Simulation summary

| Crystal | Symmetry | System | Theory | Remark | Valence band maximum below the vacuum level [eV] |
|---|---|---|---|---|---|
| Cs1 F4 H2 K1 | I422, #97 | (100) surface plane, 5.9 Å slab | HSE06@PBE | doubtful: the cells may differ in a second way, such as a distortion that only some of them made, so their differences needn't come from the stated change | 9.5 |
| Al2 In1 N3 | P3m1, #156 | (11-20) surface plane, 6.5 Å slab | PBE+D3 | - | 5.3 |
| Al1 Ga2 Sb3 | P3m1, #156 | (11-20) surface plane, 4.4 Å slab | PBEsol | - | 4.9 |
| beta-GaAlO3 | - | (100) surface plane, 11.7 Å slab | PBEsol | - | 6.8 |